Computed values

Within r2SCAN+rVV10, P4/nmm LaOCl(001) on P-6m2 WN(10-10) (remark: this method missed its lab check) is found to have a static relative permittivity of the film normal to the interface of 10.5.